Calculated properties

formula  symmetry  system  theory  remark  result
an O vacancy holding one H in amorphous In-Ga-Zn oxide (In:Ga:Zn = 5:1:3)  -  mean over sites  HSE06 (relaxed in HSE06)  a learned potential made the glass; not checked against measurements; in r2SCAN it would probably ionise first at some sites  lowest single-hop barrier (charge +1, H moves among the metals) 1.79 eV; lowest single-hop barrier (charge +1, from H on metal to a hydroxyl) 1.32 eV
Rh thermal ALD on Rh(111) with RhH(PF₃)₄ as the precursor and HCHO as the co-reactant  -  doses: 10 Pa for 2 s then 100 Pa for 10 s, with 5 s purges  a mean-field microkinetic model on r²SCAN+rVV10//rev-vdW-DF2 (worse than guessing on published processes)  this model missed its lab check; the slab's lower magnetic state isn't used; no growth of Rh, with solid Rh2P favoured; that may be false, as this functional puts deposition too far uphill; the precursor alone deposits more if its residues can form a compound; a gap in growth may be false, as a full layer can jam in the model  net Rh growth per cycle (400 °C) 0.00 atoms/nm²
Al(N(CH₃)₂)3* + TiF₄* → Al(N(CH₃)₂)3F* + TiF₃* on the Al-terminated Al₃Ti(110) surface  -  -  RPBE//rev-vdW-DF2  this method puts whole depositions too far uphill  reaction energy (each species adsorbed separately) 0.90 eV
the aqueous cleavage of the Si-O bond of Si(OH)F2-OSiH3 (a cluster model of SiO2) by acid hydrolysis with H3O⁺  -  3 further explicit waters, etchant at 1 mol/L, associative path  r²SCAN-D4/SMD//B3LYP-D4  this method missed its lab check; probably too high, as the hydronium must stay beside the bond  Gibbs energy barrier at 25 °C (largest rise from the reactants or any minimum reached first) 65.9 kJ/mol; log10 of the Eyring rate per bond in s⁻¹ (25 °C, 1 mol/L of etchant) 1.2
reaction ScCp2Cl(g) + 12 Al(CH3)2Cl(g) → Al3Sc(s) + 2 AlCp(g) + 6 Al(CH3)Cl2(g) + AlCl(g) + 18 CH3(g)  -  -  r²SCAN+rVV10//rev-vdW-DF2  this method missed its lab check, putting depositions too far uphill  electronic reaction energy 35.68 eV; reaction free energy with each gas at 1 bar (200 °C) 25.38 eV; reaction free energy with each gas at 1 bar (300 °C) 23.59 eV; reaction free energy with each gas at 1 bar (400 °C) 21.82 eV
Sn_Si defect 0.6 Å beneath the Co/Si-terminated (100) surface of CoSi  -  Sn moves off-site on relaxation  RPBE on rescaled rev-vdW-DF2 geometries  the same calculation in rev-vdW-DF2 missed its lab check on pure metals; the clean slab may be magnetic  substitution energy (Sn taken from solid α-Sn, Si returned to solid Si) 0.98 eV
single gas-phase pair of neutral Zn and Hg atoms  -  lowest electronic state found, interaction energy divided by the bare nuclear Coulomb repulsion  scalar-relativistic r²SCAN  not checked against measurements  screening function (2.4 Å apart) 2.39e-05; screening function (2.6 Å apart) 5.25e-06; screening function (2.8 Å apart) -2.9e-06
bare Si₀.₅Ge₀.₅(100) in the p(2×2) buckled-dimer reconstruction  -  reaction SiHCl3 → SiHCl2* + Cl*, lateral cell area: 1.22 nm²  HSE06-D3(BJ)//r²SCAN+rVV10  r2SCAN+rVV10 missed its lab check on barriers; a lower path may exist; one random arrangement of the alloy  activation barrier (from the adsorbed state) 0.37 eV; transition-state energy (relative to the separated reactants) -0.30 eV
hydroxyl-terminated monoclinic-phase HfO₂(001) carrying 7.6 bridging OH groups per nm², after 7.6 OH groups per nm² were each replaced by one Br  -  removal of one surface atom as HfBr4(g), lateral cell area of 1.05 nm²  RPBE//r²SCAN+rVV10  not checked against measurements; an upper bound  removal energy (at the easiest site found, with any ligands taken from the surface) -1.99 eV
H–Si(110) (every top-layer Si singly H-terminated)  -  MoO2Cl2 adsorbed, lateral cell area: 1.25 nm²  transition-state theory on HSE06-D3(BJ)//r²SCAN+rVV10  not checked against measurements  log10 of the rate constant of molecular desorption in s⁻¹ (150 °C) 11.5; log10 of the rate constant of molecular desorption in s⁻¹ (250 °C) 12.5; log10 of the rate constant of molecular desorption in s⁻¹ (350 °C) 13.1
PH3 adsorbed on bare Ir(111)  -  coverage 0.98 per nm², intact  rev-vdW-DF2  at best metastable, as a reacted form is lower in r2SCAN+rVV10  shortest bond from adsorbate P to surface Ir 2.25 Å
ZnSe  F-43m  antiphase boundary on (110), after sliding sideways from the ideal structure, under 2% compressive biaxial strain in the plane  HSE06 on r²SCAN geometries  not checked against measurements  fault energy 2087 mJ/m²
reaction TiCpCl2* → TiCpCl* + Cl* on N/Ti-terminated TiN(100)  -  -  r²SCAN+rVV10//rev-vdW-DF2  this method puts whole depositions too far uphill  reaction energy (each species adsorbed separately) 0.49 eV
V_O defect in the vicinity of the polar-face 4H-SiC/nitrided SiO₂ interface  -  0.6 Å into the amorphous SiO2 from interface 2, the C face, (000-1), of 4H-SiC against nitrided SiO2, at a site bonded to 1 C + 1 Si  HSE06 hybrid DFT  one site in one model; one charge is only metastable; this method missed its lab check  transition level above valence band of 4H-SiC (0/-1) 5.18 eV; transition level below conduction band of 4H-SiC (0/-1) -2.05 eV; transition level above valence band of amorphous SiO2 (0/-1) 7.45 eV; transition level below conduction band of amorphous SiO2 (0/-1) 0.02 eV; transition level above valence band of 4H-SiC (0/-2) 4.41 eV; transition level below conduction band of 4H-SiC (0/-2) -1.28 eV
NH₃(a) → NH₂(a) + H(a) on the Mo(110) surface with a preadsorbed bromine density of 3.6 atoms/nm²  -  simulation cell of 1.12 nm² in the surface plane  r²SCAN+rVV10//rev-vdW-DF2  not checked against measurements  reaction energy (each species adsorbed separately) -0.86 eV
Ge  Fd3̄m  substitutional Te solute on the Ge site at a coherent (111) twin boundary, defect charge of 0  HSE06 on r²SCAN geometries  not checked against measurements; the reference site may not be converged; the charge may not stay on the guest; a lower structure may be missing  segregation energy (on the site nearest the fault plane, negative if bound) -0.113 eV; segregation energy (on the lowest site near the fault, negative if bound) -0.417 eV
the aqueous reaction HF + Zn(OH)(OGa(OH)2(H2O))(H2O)2 → Ga(OH)3(H2O) + ZnF(OH)(H2O)2  -  undissociated molecules at 1 mol/L in pure water, no explicit solvent  PBE0-D3(BJ)/SMD//B3LYP-D4  checked against only a few measurements; the continuum hydrates HF too weakly  Gibbs energy of reaction at 25 °C 18.4 kJ/mol
gas-phase dissociative electron attachment e⁻ + CoCp2 → CoCp + Cp⁻  -  -  PBE0-D3(BJ)//ωB97X-D3(BJ)  not checked against measurements; a ground state's spin is unsure  thermochemical threshold energy at 0 K 1.79 eV
bare W(110)  -  reaction [CHO2]* + HfCp(NMe2)3 → NMe2* + [CHO2]Hf(C5H5)(NMe2)2* (HfCp(NMe2)3 = (cyclopentadienyl)tris(dimethylamido)hafnium) at a full inhibitor layer of HCOOH (bound by HCOOH → CHO2* + ½ H2; 7.4 per nm²), less one molecule per cell,, 1.48 nm² cell, gas at 10 Pa  transition-state theory on r²SCAN+rVV10  not checked against measurements; an unconfirmed saddle; with estimated vibrations  log10 of the net rate per site in s⁻¹, ignoring competing reactions (150 °C) -25.8; log10 of the net rate per site in s⁻¹, ignoring competing reactions (250 °C) -22.3; log10 of the net rate per site in s⁻¹, ignoring competing reactions (350 °C) -19.8
wurtzite GaN doped with 16.7% Lu on the cation sites  -  Ga₄₀Lu₈N₄₈ SQS (one configuration), (0001) film strained biaxially by -1%, homogeneous +P to -P or reverse switching through the layered hexagonal structure  r²SCAN+rVV10  not checked against measurements  switching barrier 507.4 meV per formula unit; energy of the reversed state relative to the start, with the dopants left in place 2.0 meV per formula unit; spontaneous polarization (half the charge switched along c) 127.7 μC/cm²
gas-phase ion-pair formation e⁻ + GaMe2(Me-amd) → GaMe2⁺ + Me-amd⁻ + e⁻  -  Me-amd: N,N'-dimethylacetamidinato  PBE0-D3(BJ)//ωB97X-D3(BJ)  not checked against measurements  thermochemical threshold energy at 0 K 8.38 eV
α-cristobalite SiO2(101) with 4.9 single silanols per nm²  -  etch step (*O)3Si(OH) + HF(g) + MeOH(g) → (*O)3SiF + CH3OH(g) + H2O(g) (HF replacing OH, with MeOH as the proton's relay), 1.63 nm² cell  transition-state theory on RPBE//r²SCAN+rVV10  r2SCAN+rVV10 missed its lab check on barriers; the products lie above the transition state  log10 of the rate constant of crossing the barrier in s⁻¹ (from the adsorbed state, 25 °C) -6.1; log10 of the rate constant of crossing the barrier in s⁻¹ (from the adsorbed state, 250 °C) 1.5; log10 of the rate constant of crossing the barrier in s⁻¹ (from the adsorbed state, 600 °C) 5.5
a 5-layer stack of WSe2 in AbA CaC BcB CbC BaB stacking  -  sites lettered from the bottom, anions in capitals  HSE06 on r²SCAN+rVV10 geometries  not checked against measurements  calculated band gap 1.62 eV
gaseous IrCp(CO)(OH2)  -  name: aqua(carbonyl)(cyclopentadienyl)iridium  B2GP-PLYP-D3(BJ)//ωB97X-D3(BJ)  not checked against measurements  vertical ionization energy 6.49 eV; adiabatic ionization energy 6.33 eV; vertical electron affinity 0.11 eV; adiabatic electron affinity (the anion is in loosely held pieces) 1.35 eV; anion vertical detachment energy (the anion is in loosely held pieces) 2.37 eV